Calculations on CaRu<sub>2</sub>P<sub>2</sub> (space group I4/mmm, tetragonal) with r2SCAN yield an elastic constant C<sub>11</sub> of 305 GPa, an elastic constant C<sub>12</sub> of 112 GPa, an elastic constant C<sub>13</sub> of 47.3 GPa, an elastic constant C<sub>33</sub> of 93.3 GPa, an elastic constant C<sub>44</sub> of 67.9 GPa and an elastic constant C<sub>66</sub> of 150 GPa.
Calculations on Sc<sub>2</sub>Zn<sub>3</sub>Al (space group P6<sub>3</sub>/mmc, hexagonal) with r2SCAN yield an elastic constant C<sub>11</sub> of 178 GPa, an elastic constant C<sub>12</sub> of 54.3 GPa, an elastic constant C<sub>13</sub> of 46.2 GPa, an elastic constant C<sub>33</sub> of 182 GPa and an elastic constant C<sub>44</sub> of 65.4 GPa.
Calculations on La<sub>2</sub>MoO<sub>5</sub> (space group I4/m, tetragonal) with r2SCAN+U yield an elastic constant C<sub>11</sub> of 241 GPa, an elastic constant C<sub>12</sub> of 86.4 GPa, an elastic constant C<sub>13</sub> of 89.3 GPa, an elastic constant C<sub>33</sub> of 213 GPa, an elastic constant C<sub>44</sub> of 48.9 GPa and an elastic constant C<sub>66</sub> of 60.8 GPa.
Calculations on BaPt<sub>4</sub>Ge<sub>12</sub> (space group Im-3, cubic) with r2SCAN yield an elastic constant C<sub>11</sub> of 161 GPa, an elastic constant C<sub>12</sub> of 83.0 GPa and an elastic constant C<sub>44</sub> of 10.1 GPa.
With r2SCAN+rVV10, we obtain for C<sub>11</sub>H<sub>12</sub>ClN<sub>3</sub>S<sub>2</sub> (space group P-1, triclinic) an elastic constant C<sub>44</sub> of 5.8 GPa, an elastic constant C<sub>55</sub> of 4.8 GPa, an elastic constant C<sub>66</sub> of 5.7 GPa, an elastic constant C<sub>14</sub> of 0.9 GPa, an elastic constant C<sub>15</sub> of 1.9 GPa and an elastic constant C<sub>16</sub> of -3.0 GPa.
Calculations on Pd<sub>4</sub>AuIn (space group C2/m, monoclinic) with r2SCAN yield an elastic constant C<sub>46</sub> of -5.1 GPa.
Calculations on Ca<sub>2</sub>GaIrO<sub>6</sub> (space group C2/m, monoclinic) with r2SCAN yield an elastic constant C<sub>46</sub> of -12.8 GPa.
With r2SCAN, we obtain for Sc4SeS5 (space group C2/m) an elastic constant C<sub>11</sub> of 140 GPa, an elastic constant C<sub>12</sub> of 31.9 GPa, an elastic constant C<sub>13</sub> of 32.8 GPa, an elastic constant C<sub>22</sub> of 138 GPa, an elastic constant C<sub>23</sub> of 30.4 GPa and an elastic constant C<sub>33</sub> of 78.0 GPa.
Calculations on C8H10N2OS (space group P-1) with r2SCAN+rVV10 yield an elastic constant C<sub>44</sub> of 5.6 GPa, an elastic constant C<sub>55</sub> of 13.2 GPa, an elastic constant C<sub>66</sub> of 8.4 GPa, an elastic constant C<sub>14</sub> of -1.4 GPa, an elastic constant C<sub>15</sub> of 8.6 GPa and an elastic constant C<sub>16</sub> of -0.4 GPa.
Calculations on Sb2SeS2 (space group C2/m) with r2SCAN+rVV10 yield an elastic constant C<sub>11</sub> of 25.2 GPa, an elastic constant C<sub>12</sub> of 17.0 GPa, an elastic constant C<sub>13</sub> of 10.5 GPa, an elastic constant C<sub>22</sub> of 94.1 GPa, an elastic constant C<sub>23</sub> of 16.2 GPa and an elastic constant C<sub>33</sub> of 22.3 GPa.
With r2SCAN+rVV10, we obtain for Cd(N<sub>2</sub>H<sub>5</sub>)<sub>2</sub>(SO<sub>4</sub>)<sub>2</sub> (cadmium hydrazinium sulfate) (space group P-1, triclinic) an elastic constant C<sub>44</sub> of 11.0 GPa, an elastic constant C<sub>55</sub> of 15.9 GPa, an elastic constant C<sub>66</sub> of 33.4 GPa, an elastic constant C<sub>14</sub> of -1.2 GPa, an elastic constant C<sub>15</sub> of 2.0 GPa and an elastic constant C<sub>16</sub> of -4.9 GPa.
With r2SCAN, we obtain for ZnInF4 (space group P1) an elastic constant C<sub>24</sub> of -0.3 GPa, an elastic constant C<sub>25</sub> of -12.4 GPa, an elastic constant C<sub>26</sub> of 7.6 GPa, an elastic constant C<sub>34</sub> of 5.2 GPa, an elastic constant C<sub>35</sub> of -23.3 GPa and an elastic constant C<sub>36</sub> of -1.1 GPa.
With r2SCAN+rVV10, we obtain for CsLi<sub>2</sub>Cl<sub>3</sub> (space group Pbcn, orthorhombic) an elastic constant C<sub>44</sub> of 5.7 GPa, an elastic constant C<sub>55</sub> of 7.6 GPa and an elastic constant C<sub>66</sub> of 6.4 GPa.
With r2SCAN, we obtain for LaYSi<sub>2</sub> (space group Amm2, orthorhombic) an elastic constant C<sub>44</sub> of 48.2 GPa, an elastic constant C<sub>55</sub> of 41.5 GPa and an elastic constant C<sub>66</sub> of 84.2 GPa.
With r2SCAN+rVV10, we obtain for C<sub>5</sub>H<sub>5</sub>Ag<sub>2</sub>Cl<sub>2</sub>NS (space group P2<sub>1</sub>/c, monoclinic) an elastic constant C<sub>44</sub> of 7.8 GPa, an elastic constant C<sub>55</sub> of 12.5 GPa, an elastic constant C<sub>66</sub> of 8.1 GPa, an elastic constant C<sub>15</sub> of -0.3 GPa, an elastic constant C<sub>25</sub> of 1.7 GPa and an elastic constant C<sub>35</sub> of -10.7 GPa.
With r2SCAN, we obtain for Zn<sub>3</sub>Ga<sub>12</sub>Al (space group P-1, triclinic) an elastic constant C<sub>11</sub> of 130 GPa, an elastic constant C<sub>12</sub> of 47.7 GPa, an elastic constant C<sub>13</sub> of 52.6 GPa, an elastic constant C<sub>22</sub> of 80.6 GPa, an elastic constant C<sub>23</sub> of 54.1 GPa and an elastic constant C<sub>33</sub> of 72.9 GPa.
With r2SCAN+rVV10, we obtain for C<sub>22</sub>H<sub>28</sub>CoN<sub>2</sub>O<sub>10</sub> (space group P-1, triclinic) an elastic constant C<sub>24</sub> of -5.2 GPa, an elastic constant C<sub>25</sub> of -1.5 GPa, an elastic constant C<sub>26</sub> of 4.2 GPa, an elastic constant C<sub>34</sub> of -4.3 GPa, an elastic constant C<sub>35</sub> of 2.1 GPa and an elastic constant C<sub>36</sub> of -2.0 GPa.
Calculations on Sr<sub>2</sub>ScRhO<sub>6</sub> (space group Fm-3m, cubic) with r2SCAN yield an elastic constant C<sub>11</sub> of 320 GPa, an elastic constant C<sub>12</sub> of 87.8 GPa and an elastic constant C<sub>44</sub> of 76.3 GPa.
With r2SCAN, we obtain for Y3AsO7 (space group Cmcm) an elastic constant C<sub>44</sub> of 120 GPa, an elastic constant C<sub>55</sub> of 111 GPa and an elastic constant C<sub>66</sub> of 84.5 GPa.
With r2SCAN+U, we obtain for VSb<sub>2</sub>O<sub>5</sub> (space group Pnma, orthorhombic) an elastic constant C<sub>44</sub> of 12.2 GPa, an elastic constant C<sub>55</sub> of 27.1 GPa and an elastic constant C<sub>66</sub> of 36.1 GPa.
Calculations on FeCo<sub>4</sub>Zn (space group Cmmm, orthorhombic) with r2SCAN yield an elastic constant C<sub>44</sub> of 149 GPa, an elastic constant C<sub>55</sub> of 41.5 GPa and an elastic constant C<sub>66</sub> of 149 GPa.
With r2SCAN, we obtain for La<sub>2</sub>ZnAl<sub>2</sub> (space group C2/m, monoclinic) an elastic constant C<sub>11</sub> of 86.2 GPa, an elastic constant C<sub>12</sub> of 39.2 GPa, an elastic constant C<sub>13</sub> of 27.7 GPa, an elastic constant C<sub>22</sub> of 104 GPa, an elastic constant C<sub>23</sub> of 27.8 GPa and an elastic constant C<sub>33</sub> of 96.8 GPa.
Calculations on Sc<sub>3</sub>Al<sub>4</sub>Si<sub>2</sub> (space group P-62m, hexagonal) with r2SCAN yield an elastic constant C<sub>11</sub> of 170 GPa, an elastic constant C<sub>12</sub> of 57.9 GPa, an elastic constant C<sub>13</sub> of 68.8 GPa, an elastic constant C<sub>33</sub> of 146 GPa and an elastic constant C<sub>44</sub> of 72.2 GPa.
With r2SCAN+U, we obtain for LiCo(SO4)(OH) (space group P21/c) an elastic constant C<sub>44</sub> of 40.5 GPa, an elastic constant C<sub>55</sub> of 45.8 GPa, an elastic constant C<sub>66</sub> of 31.4 GPa, an elastic constant C<sub>15</sub> of 20.4 GPa, an elastic constant C<sub>25</sub> of 10.8 GPa and an elastic constant C<sub>35</sub> of 7.0 GPa.
Calculations on Mo<sub>2</sub>SbS<sub>2</sub> (space group P2<sub>1</sub>/m, monoclinic) with r2SCAN yield an elastic constant C<sub>11</sub> of 150 GPa, an elastic constant C<sub>12</sub> of 52.8 GPa, an elastic constant C<sub>13</sub> of 48.8 GPa, an elastic constant C<sub>22</sub> of 198 GPa, an elastic constant C<sub>23</sub> of 51.4 GPa and an elastic constant C<sub>33</sub> of 137 GPa.
With r2SCAN, we obtain for Mn<sub>2</sub>Al<sub>5</sub> (space group C2/m, monoclinic) an elastic constant C<sub>46</sub> of 5.3 GPa.
Calculations on SrLaMnSnO<sub>6</sub> (space group P1, triclinic) with r2SCAN+U yield an elastic constant C<sub>24</sub> of -1.9 GPa, an elastic constant C<sub>25</sub> of -2.9 GPa, an elastic constant C<sub>26</sub> of -19.2 GPa, an elastic constant C<sub>34</sub> of -6.2 GPa, an elastic constant C<sub>35</sub> of 0.9 GPa and an elastic constant C<sub>36</sub> of 1.3 GPa.
With r2SCAN, we obtain for Sc<sub>2</sub>ZrRh<sub>3</sub>Si<sub>3</sub> (space group Amm2, orthorhombic) an elastic constant C<sub>44</sub> of 93.0 GPa, an elastic constant C<sub>55</sub> of 104 GPa and an elastic constant C<sub>66</sub> of 106 GPa.
Calculations on Y<sub>2</sub>Ru<sub>2</sub>Si (space group C2/c, monoclinic) with r2SCAN yield an elastic constant C<sub>44</sub> of 38.8 GPa, an elastic constant C<sub>55</sub> of 42.1 GPa, an elastic constant C<sub>66</sub> of 36.5 GPa, an elastic constant C<sub>15</sub> of -34.1 GPa, an elastic constant C<sub>25</sub> of 11.7 GPa and an elastic constant C<sub>35</sub> of -5.1 GPa.
With r2SCAN, we obtain for SrPd<sub>3</sub>Zn<sub>2</sub> (space group P6/mmm, hexagonal) an elastic constant C<sub>11</sub> of 159 GPa, an elastic constant C<sub>12</sub> of 60.5 GPa, an elastic constant C<sub>13</sub> of 77.1 GPa, an elastic constant C<sub>33</sub> of 199 GPa and an elastic constant C<sub>44</sub> of 47.0 GPa.
With r2SCAN, we obtain for Cs<sub>2</sub>Rb<sub>3</sub>IO<sub>6</sub> (space group C2/m, monoclinic) an elastic constant C<sub>44</sub> of 10.0 GPa, an elastic constant C<sub>55</sub> of 21.1 GPa, an elastic constant C<sub>66</sub> of 18.0 GPa, an elastic constant C<sub>15</sub> of 8.6 GPa, an elastic constant C<sub>25</sub> of -5.1 GPa and an elastic constant C<sub>35</sub> of 6.0 GPa.
Calculations on YFeCoP<sub>2</sub> (space group I-4m2, tetragonal) with r2SCAN yield an elastic constant C<sub>11</sub> of 295 GPa, an elastic constant C<sub>12</sub> of 64.8 GPa, an elastic constant C<sub>13</sub> of 80.5 GPa, an elastic constant C<sub>33</sub> of 196 GPa, an elastic constant C<sub>44</sub> of 116 GPa and an elastic constant C<sub>66</sub> of 44.8 GPa.